First-principles data

## ordered PbSe₀.₅Te₀.₅ in Cm
PET-OMat-S (machine-learned potential) results
E_form: -0.48 eV/atom

## ordered Ga₀.₂₅Al₀.₇₅As in P3̄m1
RPBE results
DOS within ~0.2 eV of E_F: 0.293 states/eV per atom

## TaNb₃As₂N₂ in Pmm2
LDA results
volume: 13.7 Å3/atom

## ordered As₂S₁.₅Se₁.₅, two-dimensional (2D) nanosheet, +2% biaxial strain in its plane
HSE06@PBE results
remark: doubtful
electron affinity χ: 4.41 eV